When an O atom (bonded to 1 In, 2 Ga and 1 Zn at 1.89 to 2.27 Å) in low-density amorphous InGaZnO4 (5.53 g/cm³) (sample 5, generated by quenching, no defect introduced) is calculated with LAK on r²SCAN geometries (remark: such values missed their lab check; a learned potential made the glass), the ¹⁷O quadrupolar coupling constant C_Q is 2.75 MHz.